Simulation summary

Crystal, System, Method, Remark, Result
"SiC (4H polytype, (000-1) face, H-covered)", "neutral S atom on C's site, 0.98 nm² surface cell", r²SCAN+rVV10, -, mean length of the S atom's bonds to the host (in the fifth atomic layer) 2.25 Å
GaN(0001)-(2×2):H with N adatoms, "neutral S atom on N's site, surface cell area 1.05 nm²", r²SCAN+rVV10, includes a rearrangement of the surface; the polar slab has an unscreened field, mean length of the S atom's bonds to the host (in an adatom's place) 2.49 Å; mean distance from S in the second atomic layer to its bonded host neighbours 2.37 Å